Crystal  Symmetry  Method  Formation energy [eV/atom]  expt.
Al2Li  Fd-3m, cubic  DFT (r2SCAN)  -0.04  -
CdGe5Te6  P3m1  r²SCAN+rVV10  -0.09  -
Ca2InPd2  C2/c, monoclinic  DFT (r2SCAN)  -0.77  -
As2Ge3Te6  R-3m, rhombohedral  optB86b-vdW  -0.05  -
BBaGaO4  P3, trigonal  DFT-PBEsol  -2.46  -
CeIrPN  P4/nmm  DFT (r2SCAN)  -1.29  -
BaH2Se2  C2/c, monoclinic  r²SCAN+rVV10  -0.90  -
AlF3  Fd-3m  DFT (r2SCAN)  -3.85  AlF3 (R-3c): formation enthalpy = -1504 kJ/mol (298 K)